Calculated properties

hydroxylated α-Al2O3(0001) (15.3 bridging OH/nm²), surface O atom (bonded to H and Al, and to Nb of the adsorbate; donating 2 H bonds to O; 0.2 Å above the adsorbate-free surface's top heavy atom) beside intact adsorbed Nb(OEt)5, coverage 0.73 per nm² | r²SCAN ΔSCF on r²SCAN+rVV10 geometries (remark: its lab check passed, but had no case like this) | O 1s core-level binding energy (CLBE, from the surface's pre-adsorption vacuum level, aligned to one measured peak): 535.97 eV | O 1s core-level shift with respect to the substrate line: 1.73 eV | O 1s CLS in the initial-state approximation, relative to the substrate peak: 1.64 eV | core-hole screening contribution to the O 1s BE shift relative to the substrate signal: 0.09 eV
HfO2 (amorphous, 6.7 surface OH per nm²), surface O atom (bonded to Hf, and to Si of the adsorbate; accepting an H bond from O; level with the adsorbate-free surface's top heavy atom) beside reacted SiH3Cl (split into SiH3 (on O) and Cl (on Hf)), coverage 0.84 per nm² | r²SCAN ΔSCF on r²SCAN+rVV10 geometries (remark: its lab check passed, but had no case like this; one small patch, and a learned potential made the glass; other products may be lower) | O 1s core-level binding energy (CLBE, from the surface's pre-adsorption vacuum level, aligned to one measured peak): 535.79 eV | O 1s core-level shift with respect to the substrate line: 1.44 eV | O 1s CLS in the initial-state approximation, relative to the substrate peak: 0.48 eV | core-hole screening contribution to the O 1s BE shift relative to the substrate signal: 0.96 eV
(101) surface of α-cristobalite SiO2 with a single-silanol density of 4.9 nm⁻², O atom (in C6H16HfN2O; bonded to Hf; accepting 2 H bonds from O) of the adsorbed product of the step O-Hf(NEtMe)3* + O → O-HfO(NEtMe)2* + NEtMe (earlier: Hf(NEtMe)4 binds at O-H and loses NEtMe as HNEtMe), coverage 0.61 per nm² | PBEsol ΔSCF on r²SCAN+rVV10 geometries (remark: its lab check passed, but had no case like this; the product may have lower forms) | O 1s core-level binding energy (CLBE, from the surface's pre-adsorption vacuum level, aligned to one measured peak): 535.10 eV | O 1s core-level shift with respect to the substrate line: -2.84 eV
Si(100)-(2×1), with one OH and one H on each dimer, and every OH on the same side of the row, surface O atom (bonded to Si, and to Sn of the adsorbate; level with the adsorbate-free surface's top heavy atom) beside the adsorbed product of the step O-H* + Sn(NMe2)4 → O-Sn(NMe2)3* + HNMe2, coverage 0.85 per nm² | PBEsol ΔSCF on r²SCAN+rVV10 geometries (remark: its lab check passed, but had no case like this; the surface is metastable, as it has a lower form; the product may have lower forms) | O 1s core-level binding energy (CLBE, from the surface's pre-adsorption vacuum level, aligned to one measured peak): 535.33 eV